DFT results

## amorphous 2:1:3 indium-gallium-zinc oxide, O atom (bonded to 2 In, 1 Ga and 1 Zn; 3.93 Å from the defect) at interstitial H (charge +1; as a hydroxyl; nearest metals Zn at 2.4 Å, Zn at 2.4 Å, In at 2.5 Å, In at 2.6 Å and In at 2.7 Å)
r²SCAN results
remark: such values missed their lab check; a learned potential made the glass
¹⁷O quadrupole coupling constant (C_Q): -2.33 MHz
asymmetry parameter of the nuclear quadrupole interaction: 0.57

## amorphous 2:3:1 indium-gallium-zinc oxide, O atom (bonded to 1 In and 3 Ga; 3.67 Å from the defect) at interstitial H (charge -1; as a hydroxyl; nearest metals Ga at 2.3 Å, In at 2.7 Å, In at 2.8 Å, In at 3.1 Å and Ga at 3.2 Å)
HSE06 on r2SCAN geometries results
remark: such values missed their lab check; a learned potential made the glass; it may ionize in a larger cell; metals trap two of the electrons, and in HSE06 such forms are almost never as stable as charge +1
¹⁷O quadrupole coupling constant (C_Q): 3.39 MHz

## amorphous 3:1:2 indium-gallium-zinc oxide, O atom (bonded to 4 In; 3.16 Å from the defect) at an O vacancy holding two H (charge 0; as two H on metals; the missing O was bonded to 2 In, 1 Ga and 1 Zn; nearest metals In at 2.0 Å, In at 2.2 Å, Ga at 2.3 Å, Zn at 2.8 Å and Ga at 3.3 Å)
r²SCAN results
remark: such values missed their lab check; a learned potential made the glass; includes a lasting rearrangement of the glass
¹⁷O quadrupole coupling constant (C_Q): 1.10 MHz
asymmetry parameter of the nuclear quadrupole interaction: 0.77

## amorphous In-Ga-Zn oxide (In:Ga:Zn = 4:1:1), O atom (bonded to 2 In and 2 Ga; 3.50 Å from the defect) at interstitial H (charge -1; as a hydroxyl; nearest metals In at 2.5 Å, In at 2.5 Å, Zn at 2.5 Å, In at 2.8 Å and In at 3.0 Å)
HSE06 on r2SCAN geometries results
remark: such values missed their lab check; a learned potential made the glass; metals trap two of the electrons, and in HSE06 such forms are almost never as stable as charge +1; includes a lasting rearrangement of the glass
¹⁷O quadrupole coupling constant (C_Q): -3.33 MHz

## amorphous 1:3:6 indium-gallium-zinc oxide, O atom (bonded to 1 In, 1 Ga and 1 Zn; 2.65 Å from the defect) at interstitial H (charge +1; as a hydroxyl; nearest metals Ga at 2.5 Å, Zn at 2.6 Å, In at 3.0 Å, Zn at 3.0 Å and Zn at 3.1 Å)
HSE06 on r2SCAN geometries results
remark: such values missed their lab check; a learned potential made the glass
¹⁷O quadrupole coupling constant (C_Q): 4.77 MHz

## a-Ga-Zn-O (cation ratio Ga:Zn = 1:1), O atom (of a hydroxyl; neighbours Ga at 1.93 Å (which has 5 O), Zn at 2.02 Å (5 O), Zn at 2.14 Å (4 O); H at 0.983 Å; 0.98 Å from the defect) at interstitial H (charge +1; as a hydroxyl; nearest metals Zn at 2.3 Å, Ga at 2.6 Å, Ga at 2.6 Å, Zn at 2.6 Å and Zn at 2.7 Å)
HSE06 on r2SCAN geometries results
remark: such values missed their lab check; a learned potential made the glass
¹⁷O quadrupole coupling constant (C_Q): -5.51 MHz
asymmetry parameter of the nuclear quadrupole interaction: 0.47

## amorphous Ga-Zn oxide (Ga:Zn = 1:5), O atom (bonded to 1 Ga and 2 Zn; 2.64 Å from the defect) at an O vacancy holding one H (charge +1; as H on metal; the missing O was bonded to 2 Ga and 1 Zn; nearest metals Ga at 1.9 Å, Ga at 2.0 Å, Zn at 2.6 Å, Zn at 3.0 Å and Zn at 3.4 Å)
HSE06 on r2SCAN geometries results
remark: such values missed their lab check; a learned potential made the glass
¹⁷O quadrupole coupling constant (C_Q): 5.60 MHz

## amorphous 3:2:1 indium-gallium-zinc oxide, O atom (bonded to 2 In, 1 Ga and 1 Zn; to 2 In and 1 Ga without the defect; 3.01 Å from the defect) at an O vacancy holding one H (charge +1; as H on metal; the missing O was bonded to 1 In, 1 Ga and 1 Zn; nearest metals Ga at 1.8 Å, In at 2.1 Å, Zn at 2.3 Å, Ga at 3.1 Å and In at 3.7 Å)
HSE06 on r2SCAN geometries results
remark: such values missed their lab check; a learned potential made the glass; the sign means little, as η is near 1
¹⁷O quadrupole coupling constant (C_Q): 3.07 MHz

## amorphous In-Ga oxide (In:Ga = 2:1), O atom (bonded to 4 In; 3.98 Å from the defect) at interstitial H (charge -1; as a hydroxyl; nearest metals In at 2.5 Å, In at 2.7 Å, In at 2.7 Å, In at 2.7 Å and In at 2.8 Å)
r²SCAN results
remark: such values missed their lab check; a learned potential made the glass; metals trap two of the electrons, and in HSE06 such forms are almost never as stable as charge +1; includes a lasting rearrangement of the glass
¹⁷O quadrupole coupling constant (C_Q): 2.13 MHz
asymmetry parameter of the nuclear quadrupole interaction: 0.85

## a-In-Ga-O (cation ratio In:Ga = 1:1), O atom (neighbours Ga at 1.88 Å (which has 4 O), Ga at 1.98 Å (5 O), In at 2.20 Å (5 O), In at 2.61 Å (5 O); 2.25 Å from the defect) at an O vacancy (charge 0; the missing O was bonded to 3 In and 1 Ga; nearest metals In at 1.7 Å, In at 2.0 Å, In at 2.4 Å, Ga at 2.4 Å and Ga at 3.4 Å)
r²SCAN results
remark: such values missed their lab check; a learned potential made the glass
¹⁷O quadrupole coupling constant (C_Q): 3.99 MHz
asymmetry parameter of the nuclear quadrupole interaction: 0.52

## amorphous In-Zn oxide (In:Zn = 2:1), O atom (bonded to 3 In and 1 Zn; 2.79 Å from the defect) at two interstitial H from a split H2 (charge 0; as one H on metal and a hydroxyl; the metals nearest to either H are Zn at 1.6 Å, Zn at 2.4 Å, In at 2.5 Å, Zn at 2.6 Å and In at 2.7 Å)
LAK on r2SCAN geometries results
remark: such values missed their lab check; a learned potential made the glass
¹⁷O quadrupole coupling constant (C_Q): 3.60 MHz

## amorphous 2:1:1 indium-gallium-zinc oxide, O atom (bonded to 2 In and 1 Zn at 1.96 to 2.10 Å), melt-quench model no. 8, without defects
r²SCAN results
remark: such values missed their lab check; a learned potential made the glass
¹⁷O quadrupole coupling constant (C_Q): 5.78 MHz
asymmetry parameter of the nuclear quadrupole interaction: 0.39

## amorphous 4:2:3 indium-gallium-zinc oxide, O atom (bonded to 1 In, 1 Ga and 1 Zn; 2.96 Å from the defect) at an O vacancy (charge +2; the missing O was bonded to 2 In, 1 Ga and 1 Zn; nearest metals In at 2.1 Å, Zn at 2.3 Å, Ga at 2.5 Å, In at 2.7 Å and In at 3.4 Å)
r²SCAN results
remark: such values missed their lab check; a learned potential made the glass
¹⁷O quadrupole coupling constant (C_Q): -5.41 MHz
asymmetry parameter of the nuclear quadrupole interaction: 0.47

## amorphous 2:1:2 indium-gallium-zinc oxide, O atom (bonded to 1 In, 1 Ga and 1 Zn; 3.84 Å from the defect) at an O vacancy with one H 2.2 Å away (charge -1; as H on metal; the missing O was bonded to 1 In and 3 Zn; the metals nearest to the vacant site are Zn at 1.5 Å, In at 1.9 Å, Zn at 2.4 Å, Zn at 2.5 Å and Zn at 3.7 Å)
r²SCAN results
remark: such values missed their lab check; a learned potential made the glass; metals trap two of the electrons, and in HSE06 such forms are almost never as stable as charge +1
¹⁷O quadrupole coupling constant (C_Q): 4.47 MHz
asymmetry parameter of the nuclear quadrupole interaction: 0.45

## a-In-Zn-O (cation ratio In:Zn = 1:1), O atom (bonded to 4 In; 3.08 Å from the defect) at an O vacancy (charge +2; the missing O was bonded to 4 In; nearest metals In at 2.3 Å, In at 2.5 Å, In at 2.7 Å, In at 2.8 Å and Zn at 3.1 Å)
HSE06 on r2SCAN geometries results
remark: such values missed their lab check; a learned potential made the glass; includes a lasting rearrangement of the glass
¹⁷O quadrupole coupling constant (C_Q): 2.27 MHz

## a-In-Ga-O (cation ratio In:Ga = 1:5), O atom (neighbours Ga at 1.83 Å (which has 5 O), Ga at 2.00 Å (5 O), In at 2.08 Å (6 O); 2.41 Å from the defect) at interstitial H (charge -1; as H on metal; nearest metals Ga at 1.5 Å, Ga at 2.7 Å, Ga at 2.8 Å, Ga at 2.9 Å and Ga at 3.1 Å)
HSE06 on r2SCAN geometries results
remark: such values missed their lab check; a learned potential made the glass; usually not the lowest form at this charge
¹⁷O quadrupole coupling constant (C_Q): 6.40 MHz
asymmetry parameter of the nuclear quadrupole interaction: 0.23

## amorphous Ga-Zn oxide (Ga:Zn = 1:2), O atom (bonded to 4 Zn; 3.89 Å from the defect) at an O vacancy holding one H (charge -1; as H on metal; the missing O was bonded to 1 Ga and 3 Zn; nearest metals Zn at 1.8 Å, Zn at 1.9 Å, Zn at 1.9 Å, Ga at 2.3 Å and Zn at 3.2 Å)
HSE06 on r2SCAN geometries results
remark: such values missed their lab check; a learned potential made the glass; metals trap two of the electrons, and in HSE06 such forms are almost never as stable as charge +1
¹⁷O quadrupole coupling constant (C_Q): 2.45 MHz

## amorphous Ga-Zn oxide (Ga:Zn = 2:1), O atom (bonded to 2 Ga and 1 Zn at 1.85 to 1.95 Å), defect-free, quenched sample 4
HSE06 on r2SCAN geometries results
remark: such values missed their lab check; a learned potential made the glass
¹⁷O quadrupole coupling constant (C_Q): 6.03 MHz

## a-Ga-Zn-O (cation ratio Ga:Zn = 5:1), O atom (bonded to 3 Ga at 1.87 to 2.19 Å), melt-quench model no. 8, without defects
HSE06 on r2SCAN geometries results
remark: such values missed their lab check; a learned potential made the glass
¹⁷O quadrupole coupling constant (C_Q): 4.39 MHz

## amorphous 5:1:3 indium-gallium-zinc oxide, O atom (bonded to 2 In and 2 Zn; 3.05 Å from the defect) at an O vacancy holding two H (charge +2; as one H on metal and a hydroxyl; the missing O was bonded to 2 In, 1 Ga and 1 Zn; nearest metals In at 2.2 Å, Zn at 2.2 Å, In at 2.3 Å, Ga at 2.3 Å and In at 3.4 Å)
HSE06 on r2SCAN geometries results
remark: such values missed their lab check; a learned potential made the glass
¹⁷O quadrupole coupling constant (C_Q): 3.46 MHz

## amorphous In-Ga-Zn oxide (In:Ga:Zn = 1:1:4), O atom (bonded to 1 In, 1 Ga and 1 Zn; 3.84 Å from the defect) at interstitial H (charge -1; as H on metal; nearest metals Zn at 1.6 Å, Zn at 1.8 Å, Zn at 2.7 Å, Zn at 3.0 Å and Ga at 3.1 Å)
LAK on r2SCAN geometries results
remark: such values missed their lab check; a learned potential made the glass; usually not the lowest form at this charge
¹⁷O quadrupole coupling constant (C_Q): 3.85 MHz

## a-Ga2O3, O atom (bonded to 3 Ga; 2.73 Å from the defect) at an O vacancy holding two H (charge 0; as two H on metals; the missing O was bonded to 3 Ga; nearest metals Ga at 1.7 Å, Ga at 2.1 Å, Ga at 2.9 Å, Ga at 3.2 Å and Ga at 3.5 Å)
r²SCAN results
remark: such values missed their lab check; a learned potential made the glass
¹⁷O quadrupole coupling constant (C_Q): 6.33 MHz
asymmetry parameter of the nuclear quadrupole interaction: 0.88

## amorphous In-Zn oxide (In:Zn = 1:3), O atom (bonded to 3 In and 1 Zn; 3.31 Å from the defect) at an O vacancy with one H 2.5 Å away (charge -1; as H on metal; the missing O was bonded to 1 In and 3 Zn; the metals nearest to the vacant site are Zn at 1.5 Å, Zn at 1.7 Å, In at 2.1 Å, Zn at 2.1 Å and Zn at 3.1 Å)
LAK on r2SCAN geometries results
remark: such values missed their lab check; a learned potential made the glass; it may ionize in a larger cell; metals trap two of the electrons, and in HSE06 such forms are almost never as stable as charge +1
¹⁷O quadrupole coupling constant (C_Q): -1.41 MHz

## amorphous In-Ga-Zn oxide (In:Ga:Zn = 3:1:1), O atom (bonded to 2 In, 1 Ga and 1 Zn; 3.22 Å from the defect) at an O vacancy holding two H (charge +2; as one H on metal and a hydroxyl; the missing O was bonded to 3 In and 1 Zn; nearest metals In at 2.1 Å, In at 2.2 Å, Zn at 2.7 Å, In at 2.7 Å and Zn at 2.9 Å)
r²SCAN results
remark: such values missed their lab check; a learned potential made the glass
¹⁷O quadrupole coupling constant (C_Q): -2.09 MHz
asymmetry parameter of the nuclear quadrupole interaction: 0.79